formula, symmetry, functional, magnetic moment [μB/atom]
Pb3MnBi2O9, P-3m1, DFT (r2SCAN), 0.22
Co₃Ni₂Ru₃, "Immm, No. 71", TASK, 1.14